Computed values

SrTiO3 (perovskite, 4 f.u. cell, 1 Hf in place of Ti), fully strained (001) epi film on SrRuO3, SG P1, pc axes a ≤ b by DFT (PBEsol) (remark: the same calculation in PBEsol on the r2SCAN+rVV10 structure missed its lab check; functionals give different space groups; for one orientation of the dopants) -> optical permittivity along a 5.67, optical permittivity along b 5.67, optical permittivity along c 5.46
pair of neutral O and Ni atoms in vacuum, CM-frame energies, classical scattering off the repulsive wall of the lowest electronic state found by scalar-relativistic ωB97M-V (remark: not checked against measurements) -> momentum-transfer cross section (at 100 eV) 2.05 Å², momentum-transfer cross section (at 300 eV) 1.18 Å², momentum-transfer cross section (at 1000 eV) 0.595 Å², momentum-transfer cross section (at 3000 eV) 0.264 Å²
layered hexagonal (held flat) ZnO with Mg on 33.3% of the cation sites, clamped to the wurtzite phase's (0001) plane at +2% biaxial strain, one quasi-random Zn32Mg16O48 cell by r²SCAN+rVV10 (remark: not checked against measurements) -> energy relative to the wurtzite film 97.6 meV per formula unit
Σ9 (114)[1-10] symmetrical tilt grain boundary of face-centred cubic Ag by r2SCAN meta-GGA (remark: not checked against measurements; a lower structure may exist; may depend on the cell's size) -> work of separation 1.84 J/m²